c-Si, Sn_Si center, electrically neutral | PBEsol | d(Sn–Si) for the 4 closest Si atoms 2.52 angstrom | stretching force constant between tin and each of its 4 nearest silicon atoms 7.9 eV/Å²